DFT results

WC predicts that a (001)-oriented film of scandium arsenide (with a thickness of about 14 Å) has a calculated band-gap energy of 0.0 eV.